DFT results

Task: estimate the vdW-DF-cx result for HfVO4 (space group P-4m2, #115).
Answer: total magnetic moment per atom 0.2 Bohr magnetons per atom

Q: What does LAK give for a nanosheet of VBr3 (isotropic in-plane strain of +0.5%)?
A: The total magnetic moment per atom is 0.5 Bohr magnetons per atom.

Task: estimate the PBEsol+D3(BJ) result for CeB6 (space group Pm-3m, #221) (+1% strain along the [111] axis, no transverse cell relaxation).
Answer: total magnetic moment per atom 0.1 Bohr magnetons per atom

Task: estimate the DFT (PBE) result for MnCuTe2 (space group P-3m1, #164) (at the lattice parameters of MnFeTe2).
Answer: total magnetic moment per atom 0.8 Bohr magnetons per atom

Task: estimate the rVV10 result for MoReTe4 (space group P-6m2, #187) (0.5 GPa).
Answer: total magnetic moment per atom 0.1 Bohr magnetons per atom

Q: What does PW91 give for MnZn3 (space group Pm-3m) (remark: not the ground state)?
A: The total magnetic moment per atom is 0.7 Bohr magnetons per atom.

Task: estimate the optB86b-vdW+U result for CdMn3Se4 (space group P3m1, #156) (+0.8% (0001) biaxial strain).
Answer: total magnetic moment per atom 1.9 Bohr magnetons per atom

Task: estimate the DFT (PBEsol) result for EuPbS2 (space group R-3m, #166).
Answer: total magnetic moment per atom 1.7 Bohr magnetons per atom

Q: What does DFT (r2SCAN) give for Sr5Mn2CrO10 (space group I4/mmm)?
A: The total magnetic moment per atom is 0.2 Bohr magnetons per atom.

Q: What does WC give for CoZn (space group P-6m2, #187)?
A: The total magnetic moment per atom is 0.6 Bohr magnetons per atom.

Task: estimate the hybrid DFT (HSE06) result for GdVO4 (space group I41/amd) (+2% biaxial strain in the (110) plane).
Answer: total magnetic moment per atom 1.2 Bohr magnetons per atom

Task: estimate the DFT (r2SCAN) result for V7ZnO12 (space group P-1, #2).
Answer: total magnetic moment per atom 0.1 Bohr magnetons per atom